Calculated properties

HSE06 hybrid DFT gives a 2D sheet of Ca1 Mg1 P2 Se6 an electron affinity χ of 3.72 eV. HSE06 hybrid DFT gives a sheet of CeH2P2O6 an electron affinity χ of 4.35 eV. HSE06 hybrid DFT gives a neutral Al-on-P antisite (site 1 of 3) in Al2 As5 Ga6 P3 in Pm (32-atom cell) (remark: doubtful: the k-mesh, or the interpolation on it, may be too coarse) a total spin moment per cell of 0.000 μB and a highest spin magnetic moment among all atomic sites of 0.000 μB. MS-PBEl gives substitutional Te on the Br site in a sheet of Br1 Cl1 O2 Sc2 (1 in 4) a total spin moment per cell of 1 μB and a highest spin magnetic moment among all atomic sites of 0.452 μB. PET-OMat-S (machine-learned potential) gives substitutional Si on the C site in tin(II) oxalate in C2/c (1 in 12) (remark: doubtful: it includes the strain energy of another functional's geometry) a substitutional energy of -1.30 eV. HSE06 hybrid DFT gives a (100)-oriented Al4 As3 In1 Sb2 surface in Imm2 (8.4 Å film) an electron affinity χ of 3.92 eV. HSE06 hybrid DFT predicts that the (100) surface of SrB2C2 in P4/mbm (5.4 Å film) has an electron affinity χ of 2.39 eV. r2SCAN meta-GGA gives a neutral Ta vacancy in Hf3 N4 Ta1 in Pmm2 (32-atom cell) a density of states N(E) averaged over approximately E_F ± 0.4 eV of 0.267 states/eV per atom. WC predicts that Pt1 S2 Sn1 Te2 in Imm2 has a density of states N(E) averaged over approximately E_F ± 0.4 eV of 0.249 states/eV per atom. HSE06 hybrid DFT gives a neutral Ti-on-Al antisite in Al1 Ru4 Ta1 Ti2 in R3m (32-atom cell) a density of states N(E) averaged over approximately E_F ± 0.4 eV of 0.117 states/eV per atom. r²SCAN+rVV10 predicts that CrB-type zirconium monosilicide has a density of states N(E) averaged over approximately E_F ± 0.4 eV of 0.316 states/eV per atom. r2SCAN meta-GGA gives neutral interstitial C in C4 Nb2 Si1 Ta1 in P3m1 (32-atom cell) (remark: doubtful: the result may have an error that comes from the set-up or the analysis) a max. displacement of host atoms of 1.588 Å. PET-OMat-S (machine-learned potential) gives Zr3AlC in Cmcm an average volume per atom of 18.1 Å³/atom. HSE06 hybrid DFT predicts that a neutral interstitial H atom in Al5 La1 Rh1 in P4/mmm (28-atom cell) has a density of states N(E) averaged over approximately E_F ± 0.4 eV of 0.242 states/eV per atom. PET-OMAD-S (machine-learned potential) gives Hf2 Zn3 in Cmcm a VRH shear modulus G of 60.34 GPa, a Hill-averaged Young's modulus of 152.8 GPa, a polycrystalline Poisson's ratio ν (Hill average) of 0.266, a polycrystalline longitudinal sound velocity of 4.154 km/s, a transverse sound velocity v_t of the polycrystalline aggregate of 2.345 km/s and a Debye temperature derived from elastic moduli of 303.6 K. r2SCAN meta-GGA predicts that substitutional Hf on the Zr site in Co1 Si1 Zr1 in Pnma (1 in 8) has a density of states N(E) averaged over approximately E_F ± 0.4 eV of 0.651 states/eV per atom.